Nb4WSe10 (space group Cm), neutral Nb vacancy (site 4 of 4), 45-atom cell | rev-vdW-DF2 | density of states within about 0.4 eV of the Fermi level: 0.610 states/eV per atom
PdPtHfSc (space group F-43m), neutral platinum vacancy, 32 atoms per supercell, pure elements as reference | PBEsol | formation energy: 3.12 eV
RbCl2F (space group Cm) | HISS | computed smallest direct gap: 5.329 eV
hexagonal Mn3Sn (space group P63/mmc), Si substituting for Sn, 1 in 6 | r2SCAN | density of states within about 0.4 eV of the Fermi level: 0.730 states/eV per atom | spin polarisation near the Fermi level: -44.57 % | net spin moment of the cell: 66.14 μB | largest spin moment on one atom: 3.801 μB
InHgTlBrCl5 (space group P1) | LAK | computed band gap: 3.14 eV
TiHf11N16 (space group Pm) | GW (G0W0@r2SCAN) | computed band gap: 1.73 eV
Be4B (tetraberyllium boride) (space group P4/nmm), (100) slab, film 6.7 angstroms in thickness | BEEF-vdW | work function: 4.89 eV
Al5Ni (space group I4/mcm) | vdW-DF-cx | density of states within about 0.4 eV of the Fermi level: 0.287 states/eV per atom
Al3B5N5P3 (space group Cm), neutral aluminum vacancy (site 3 of 3), supercell size: 32 atoms | r2SCAN+D3(BJ) (remark: doubtful: the moment doesn't fit the electron count, so bands are partly filled on this k-mesh) | net spin moment of the cell: 1.143 μB | largest spin moment on one atom: 0.157 μB
PtNiSb4 (space group P2/m), neutral Ni vacancy, 24-atom cell | BLYP | density of states within about 0.4 eV of the Fermi level: 0.435 states/eV per atom
InBi (indium monobismuthide) (space group P4/nmm), tellurium dopant on an indium site, sublattice concentration 1/16 | PBEsol (remark: doubtful: it relaxed to a cell whose proportions differ from the given one's by over 8%) | substitution energy: 0.67 eV
CrNb2Ta3C6 (space group P3m1), neutral antisite chromium on the tantalum sublattice (site 2 of 3), supercell size: 48 atoms | r2SCAN | mean outward shift of the defect site's first shell of neighbours: -0.023 Å | largest shift of a host atom: 0.047 Å
GaRu2Y5 (space group Fmmm), cadmium dopant on a gallium site, sublattice concentration 1/4 | r2SCAN | substitution energy: 0.54 eV
CuCo3La2As4 (space group P-4m2), aluminum dopant on an arsenic site (site 2 of 3), 25% Al-doped | r2SCAN | density of states within about 0.4 eV of the Fermi level: 0.571 states/eV per atom | spin polarisation near the Fermi level: -10.91 % | net spin moment of the cell: 1.401 μB | largest spin moment on one atom: 1.674 μB
Zn2Hg2CdSe5 (space group Cm) | HSE06 | computed widest gap near the Fermi level: 0.786 eV | computed gap between filled and empty levels: 0.786 eV
Zr2AuZn (space group P4/mmm), (110) surface, 8.7 Å film | HSE06 | density of states within about 0.2 eV of the Fermi level: 0.873 states/eV per atom
Mg4Ca5Sr (space group P4/mmm), zirconium dopant on a calcium site (site 2 of 3), sublattice concentration 1/20 | HSE06 | density of states within about 0.4 eV of the Fermi level: 0.764 states/eV per atom
Zr2BTe (space group P63/mmc), neutral Zr vacancy, 32-atom cell, from the pure elements | LDA (remark: doubtful: it includes the strain energy of another functional's geometry) | formation energy: 5.60 eV
PtSc6Se2(10-10) surface (space group P-62m), film 6.5 angstroms in thickness | r2SCAN+SOC (remark: doubtful: it includes the strain energy of another functional's geometry) | surface energy: 0.74 J/m²
SnRh2Ti (space group I4/mmm), neutral antisite tin on the titanium sublattice, 32 atoms per supercell, pure elements as reference | SOGGA11 (remark: doubtful: it includes the strain energy of another functional's geometry) | formation energy: 2.27 eV
MoCoCa2O6 (space group I4/m) | r2SCAN | formation energy: -2.52 eV per atom
anti-CdI2-type dititanium monoxide (space group P-3m1), boron dopant on an oxygen site, sublattice concentration 1/9 | r2SCAN+D3(BJ) | density of states within about 0.4 eV of the Fermi level: 0.454 states/eV per atom
PdIrSi2(010) surface (space group Pmc21), film 12.1 angstroms in thickness | PBEsol | density of states within about 0.2 eV of the Fermi level: 0.217 states/eV per atom
ZnRh2Ca2 (space group C2/c) | PBEsol (remark: without LO-TO splitting) | highest zone-center phonon frequency: 245 cm⁻¹